Computed values

DFT-r2SCAN run on monoclinic Hf₇HgO₃₂Sr₁₆ (P2/m, #10) finished: energy of formation = -3.22 eV/atom
r2SCAN+U run on orthorhombic V₃(PO₄)₂ (vanadium(II) phosphate) (Cmc2₁, #36) finished: energy of formation = -2.41 eV/atom
DFT-r2SCAN run on trigonal Al₂CFe₃O₂ (P3̄m1, #164) finished: energy of formation = -0.94 eV/atom
r2SCAN+rVV10 run on hexagonal O₁₂Rb₇Sc₆ (P6̄2m, #189), no spin finished: energy of formation = -2.83 eV/atom
DFT-r2SCAN run on monoclinic S₁₆Ta₂₄Tl₃ (P2, #3) finished: energy of formation = -0.78 eV/atom
DFT-r2SCAN run on Sr2Pd6Si (R-3m) finished: energy of formation = -0.71 eV/atom
r2SCAN+rVV10 run on tetragonal In₇MoSb₁₆Sn₄Zn₄ (P4̄, #81) finished: energy of formation = -0.05 eV/atom
DFT-r2SCAN run on tetragonal AlPd₅Te₂ (I4/mmm, #139) finished: energy of formation = -0.37 eV/atom
DFT-HSE06 run on trigonal AgF₆GeLi (P3̄1c, #163) finished: energy of formation = -2.43 eV/atom
DFT-r2SCAN run on hexagonal B₈Hf₃KO₂Sc₂ (P6̄m2, #187) finished: energy of formation = -1.48 eV/atom
DFT-r2SCAN run on monoclinic N₁₈Nb₃₅W (Cm, #8) finished: energy of formation = -1.03 eV/atom
DFT-r2SCAN run on orthorhombic Al₂Cl₅CuS (Pmna, #53) finished: energy of formation = -1.42 eV/atom
DFT-r2SCAN run on orthorhombic FMoNi₂O₁₁Re₂Ru (Amm2, #38) finished: energy of formation = -1.66 eV/atom
DFT-r2SCAN run on tetragonal Al₃MgN₅Sn (I4̄, #82) finished: energy of formation = -1.09 eV/atom
r2SCAN+rVV10 run on tetragonal Cu₂GeRh₂Zn₂ (I4/mmm, #139) finished: energy of formation = -0.32 eV/atom
r2SCAN+rVV10 run on KNa2NbS4 (P-421c) finished: energy of formation = -1.38 eV/atom
r2SCAN+rVV10 run on rhombohedral In₂S₆Ta₃ (R32, #155) finished: energy of formation = -1.07 eV/atom
DFT-HSE06 run on triclinic Nd₆O₂₀P₄Pb (P1̄, #2) finished: energy of formation = -3.02 eV/atom
DFT-r2SCAN run on HfCd (P4/nmm) finished: energy of formation = -0.07 eV/atom
HSE06+D3 run on rhombohedral DySe₂Tl (R3̄m, #166) finished: energy of formation = -1.57 eV/atom
DFT-r2SCAN run on monoclinic Al₂O₇Si₂ (P2₁/c, #14) finished: energy of formation = -3.10 eV/atom; vs lab value: Al2O7Si2 (phase not stated): formation enthalpy = -767.5 kcal/mol (298 K)
DFT-r2SCAN run on tetragonal CsGe₄Pt₄ (I4/m, #87) finished: energy of formation = -0.47 eV/atom
DFT-r2SCAN run on hexagonal Al₂CaZn₃ (P6/mmm, #191) finished: energy of formation = -0.25 eV/atom
r2SCAN+rVV10 run on rhombohedral Cd₃F₄S (R3̄m, #166) finished: energy of formation = -2.08 eV/atom